hybrid DFT (HSE06) run on m-HfO2, C_O–Ti_Hf complex, charge +1, spin 1/2, on the O site with 3 Hf at a mean 2.08 Å, about C1 symmetry, nucleus: O with 2 Hf at 2.01 to 2.02 Å and 1 Ti at 2.23 Å, 2.59 Å from the atom with the most spin (remark: this charge is never the stable one) finished: Fermi contact hyperfine coupling a_iso of ¹⁷O = -10.3 MHz, A_dip(¹⁷O) (A∥ = A_iso + 2A_dip) = -5.69 MHz, net spin within the atom's Voronoi cell = 0.040 electrons, s contribution to the site's PAW-sphere spin magnetisation = 0.001 electrons, p-orbital spin population in the atom's PAW sphere = 0.026 electrons
hybrid DFT (HSE06) run on sapphire (Al2O3), C_O–Zn_Al complex, charge +2, spin 1/2, about C1 symmetry, nucleus: O with 1 C at 1.41 Å and 2 Al at 1.88 to 1.98 Å, 1.41 Å from the atom with the most spin finished: Fermi contact hyperfine coupling a_iso of ¹⁷O = -10.3 MHz, A_dip(¹⁷O) (A∥ = A_iso + 2A_dip) = -15.5 MHz, ¹⁷O quadrupole coupling constant = -7.92 MHz, quadrupolar asymmetry parameter ηQ = 0.14, net spin within the atom's Voronoi cell = 0.080 electrons, s contribution to the site's PAW-sphere spin magnetisation = 0.001 electrons
hybrid DFT (HSE06) run on m-ZrO2, point defect Hg_Zr, charge -1, spin 1/2, about C1 symmetry, nucleus: O with 2 Zr at 2.08 to 2.11 Å and 1 Hg at 2.20 Å, with the most spin (remark: this charge is never the stable one) finished: Fermi contact hyperfine coupling a_iso of ¹⁷O = -50.7 MHz, A_dip(¹⁷O) (A∥ = A_iso + 2A_dip) = -62.4 MHz, ¹⁷O quadrupole coupling constant = -8.32 MHz, quadrupolar asymmetry parameter ηQ = 0.33, net spin within the atom's Voronoi cell = 0.384 electrons, s contribution to the site's PAW-sphere spin magnetisation = 0.009 electrons
PBEsol on HSE06 geometries run on MgO (space group Fm-3m), Li on Mg's site next to N on O's site, charge +1, spin 1/2, about C1 symmetry, nucleus: O with 6 Mg at 2.09 to 2.14 Å, 2.79 Å from the atom with the most spin (remark: this charge is never the stable one) finished: Fermi contact hyperfine coupling a_iso of ¹⁷O = -0.32 MHz, A_dip(¹⁷O) (A∥ = A_iso + 2A_dip) = -3.07 MHz, ¹⁷O quadrupole coupling constant = -0.71 MHz, net spin within the atom's Voronoi cell = 0.018 electrons
r²SCAN on HSE06 geometries run on HfZrO4 (space group Pc, No. 7), W_Hf–O_i complex, polar orthorhombic phase, Hf and Zr in alternate (001) planes, charge +1, spin 1/2, about C1 symmetry, nucleus: O with 1 W at 2.04 Å, 2 Zr at 2.15 to 2.34 Å and 1 Hf at 2.49 Å, 2.57 Å from the atom with the most spin (remark: this charge is never the stable one; in a test radical the isotropic part was over 25% off the all-electron value) finished: Fermi contact hyperfine coupling a_iso of ¹⁷O = -3.82 MHz, A_dip(¹⁷O) (A∥ = A_iso + 2A_dip) = -3.26 MHz
DD-PBE0 on HSE06 geometries run on argutite (GeO2), point defect Ni_Ge, charge -1, spin 1/2, about D2h symmetry, nucleus: O with 2 Ge at 1.81 Å and 1 Ni at 2.00 Å, 2.0 Å from the atom with the most spin, mean of 2 alike finished: Fermi contact hyperfine coupling a_iso of ¹⁷O = -88.2 MHz, A_dip(¹⁷O) (A∥ = A_iso + 2A_dip) = -11.3 MHz, ¹⁷O quadrupole coupling constant = 7.64 MHz, net spin within the atom's Voronoi cell = 0.065 electrons
r²SCAN on HSE06 geometries run on tetragonal SrTiO3 (space group I4/mcm), Ag on Ti's site, charge -2, spin 1/2, about Ci symmetry, nucleus: O with 2 Ti at 1.88 to 2.01 Å and 2 Sr at 2.57 to 2.65 Å, 5.9 Å from the atom with the most spin, mean of 2 alike (remark: some of the distortion may be the host's own; in a test radical the isotropic part was over 25% off the all-electron value) finished: Fermi contact hyperfine coupling a_iso of ¹⁷O = -3.00 MHz, A_dip(¹⁷O) (A∥ = A_iso + 2A_dip) = -0.87 MHz
DD-PBE0 on HSE06 geometries run on ZnO, Ag_Zn–H_i complex, charge +1, spin 1/2, about Cs symmetry, nucleus: O with 3 Zn at 1.94 to 2.01 Å and 1 Ag at 2.02 Å, 2.02 Å from the atom with the most spin, mean of 2 alike (remark: sensitive to the k-mesh) finished: Fermi contact hyperfine coupling a_iso of ¹⁷O = -17.0 MHz, A_dip(¹⁷O) (A∥ = A_iso + 2A_dip) = -24.5 MHz, ¹⁷O quadrupole coupling constant = -2.67 MHz, net spin within the atom's Voronoi cell = 0.146 electrons